Crystal, Symmetry, System, Method, Remark, Result
Re2Se3Te, P-3m1, -, PBE+D3(BJ), -, DOS within ~0.4 eV of EF 0.737 states/eV per atom; GH 29.65 GPa; VRH Young's modulus 71.88 GPa; stiffness matrix element C11 91.19 GPa; stiffness matrix element C12 -0.83 GPa; stiffness matrix element C13 30.98 GPa
Ba₃LaTaAl₃O₁₂, "Amm2, No. 38", -, DFT (r2SCAN), -, DOS within ~0.4 eV of EF 0.272 states/eV per atom
K₄CrPtF₁₂, "R3̄m, No. 166", ε_biax = +1.5% in the (0001) plane, DFT-PBE, doubtful, DOS within ~0.4 eV of EF 0.218 states/eV per atom; spin polarization near EF 97.66 %
Y₅Pb₃, "P6₃/mcm, No. 193", "(101̄0)-plane biaxial strain: +3%, cell clamped out of plane", DFT (LDA), -, DOS within ~0.4 eV of EF 0.717 states/eV per atom
Hf₄AgZnAl₆, "C2/m, No. 12", -, PBE+rVV10L, -, DOS within ~0.4 eV of EF 0.559 states/eV per atom
ZrTi5N6, C2/m, +1.5% uniaxial strain along [100], DFT (LDA), -, DOS within ~0.4 eV of EF 0.413 states/eV per atom
VW₃Ge₄Si₄, "Imm2, No. 44", at 7.5 GPa, TPSS, -, DOS within ~0.4 eV of EF 0.263 states/eV per atom
PdNi₅GeSi₅, "Pmm2, No. 25", -, WC, -, DOS within ~0.4 eV of EF 0.285 states/eV per atom